Simulation summary

Formula, Space group, Case, Theory, RPBE adsorption potential U_ads(H*) [V], RPBE electrosorption valence of hydrogen
MnP-type PtGe, Pnma, pH: 0, RPBE, -0.21, 1